First-principles data

We ran LDA on Mo₂GaC MAX phase (+2% isotropic strain within the (0001) plane) (remark: without LO-TO splitting) and found that its maximum zone-center phonon frequency (no LO-TO splitting) is 618 cm-1.
We ran MS-B86bl on K₂NiCl₄ in No. 123 (remark: doubtful) and found that its CBM effective mass is 1.95 m₀.
When ScZn₂SbS₅O in No. 1 is calculated with LDA (remark: doubtful), the directionally averaged hole effective mass (harmonic mean) is 1.081 m₀.
When TaAlCu₄ in No. 216 is calculated with LDA (remark: doubtful: it includes the strain energy of another functional's geometry), the heat of formation is 0.0 eV atom⁻¹.